compound, space group, theory, result
trigonal KSiBO4, #159, r²SCAN+SOC, valence spin splitting 0.00 meV; conduction spin splitting 0.00 meV
ZnInAlTe2Se2, C2, r²SCAN+SOC, valence spin splitting 5 meV; valence spin splitting coefficient α 0.45 eV Å; conduction spin splitting 0.00 meV; conduction spin splitting coefficient α 0.11 eV Å
orthorhombic LiHF, #69, r²SCAN+SOC, valence spin splitting 0.00 meV; valence spin splitting coefficient α 0.00 eV Å; conduction spin splitting 0.00 meV; conduction spin splitting coefficient α 0.00 eV Å
tetragonal Nb4Ni5Sn5, #82, r²SCAN+SOC, valence spin splitting 7 meV; valence spin splitting coefficient α 0.10 eV Å; conduction spin splitting 4 meV; conduction spin splitting coefficient α 0.15 eV Å
hexagonal BaCaReN3, #194, r²SCAN+SOC, valence spin splitting 0.00 meV; valence spin splitting coefficient α 0.00 eV Å; conduction spin splitting 0.00 meV; conduction spin splitting coefficient α 0.00 eV Å
rhombohedral KNi2Se3, #166, r²SCAN+SOC, valence spin splitting 0.00 meV; valence spin splitting coefficient α 0.00 eV Å; conduction spin splitting 0.00 meV; conduction spin splitting coefficient α 0.00 eV Å
RbGeI2Br, Cm, r²SCAN+SOC, valence spin splitting 0.00 meV; valence spin splitting coefficient α 0.27 eV Å; conduction spin splitting 27 meV; conduction spin splitting coefficient α 0.93 eV Å
orthorhombic Li3GaGeO5, #33, r²SCAN+SOC, valence spin splitting 5 meV; conduction spin splitting 0.00 meV